cubic Cu2ScZn (space group No. 225) by r²SCAN -> mean Bader charge (Sc) 1.53 e, mean Bader charge (Cu) -0.67 e, mean Bader charge (Zn) -0.18 e
monoclinic Ca2NiO6Ru (space group No. 12) by r2SCAN+U -> mean Bader charge (Ca) 1.62 e, mean Bader charge (Ni) 1.40 e, mean Bader charge (Ru) 2.22 e, mean Bader charge (O) -1.14 e